Within PBE0-D3(BJ)/SMD//B3LYP-D4, the aqueous cleavage of the Si-Si bond of SiH2(OH)-Si(GeH3)3 (a cluster model of SiGe) by HF (3 further explicit waters, etchant at 1 mol/L, associative path) (remark: this method missed its lab check) is found to have a G_rel of the reactant complex (RC) at 25 °C, with the infinitely separated reactants set to zero of 15.8 kJ/mol, a free energy of activation from the separated reactants to the first transition state at 25 °C (Si–F bond formation with 2 hydrogen transfers) of 57.6 kJ/mol, a free-energy difference at 25 °C (first intermediate, an adduct, minus separated reactants) of 49.9 kJ/mol, a Gibbs energy change from the separated reactants to transition state 2 (Si–Si bond scission) at 25 °C of 66.2 kJ/mol, a ΔG of the second intermediate vs. separated reactants (bond broken, new group bound to the center, 25 °C) of 56.2 kJ/mol and a free energy of the third transition state (2 hydrogen transfers) relative to the isolated reactants at 25 °C of 53.5 kJ/mol.